Calculations on tetragonal Pb₂SnTiO₆ (P4mm, no. 99) with DFT (PBE) yield a hole mass (harmonic mean over directions) of 0.644 m_e.
Calculations on a two-dimensional structure of ordered In₀.₅Ga₀.₅Se (biaxial strain ε∥ = +0.75%) with DFT (PBEsol) yield a hole mass (harmonic mean over directions) of 3.145 m_e.
Calculations on Mg4Cd4S5Se3 (R3m) with DFT (PBEsol) yield a hole mass (harmonic mean over directions) of 0.440 m_e.
Calculations on tetragonal Al₃As₂Sb (I4̄m2, no. 119) with DFT-LDA yield a hole mass (harmonic mean over directions) of 0.195 m_e.
Calculations on monoclinic LuAlGa₂O₆ (Cm, no. 8) with DFT (PBE) (remark: doubtful) yield a hole mass (harmonic mean over directions) of 0.908 m_e.
Calculations on monoclinic ordered GeS₀.₂₅Se₀.₇₅ (Pm, no. 6) (at a pressure of 1 GPa) with DFT-LDA (remark: doubtful) yield a hole mass (harmonic mean over directions) of 0.487 m_e.
Calculations on hexagonal ordered GaSe₀.₅S₀.₅ (P6₃mc, no. 186) (under uniaxial strain of -2% in the [11̄00] direction) with PBE+D3(BJ) yield a hole mass (harmonic mean over directions) of 0.336 m_e, an energy relative to the unstrained cell of 2.915 meV/atom and a uniaxial stress, positive in tension of -1.883 GPa.
With revPBE, we obtain for AuScF4 (R-3m) (remark: doubtful) a hole mass (harmonic mean over directions) of 5.136 m_e.
With DFT (PBE), we obtain for NaLuHf2O6 (Pmm2) (remark: doubtful) a hole mass (harmonic mean over directions) of 1.619 m_e.
With DFT (r2SCAN), we obtain for Na2H3CO4F (P21/m) (+2% biaxial strain in the (010) plane, other dimensions held) (remark: doubtful) a hole mass (harmonic mean over directions) of 6.504 m_e.
Calculations on BiScSeTe2 (R3m) with MS2 yield a hole mass (harmonic mean over directions) of 0.148 m_e.
Calculations on SrAl2ZrO6 (P4/mmm) (at 6 GPa) with DFT (PBE) yield a hole mass (harmonic mean over directions) of 0.784 m_e.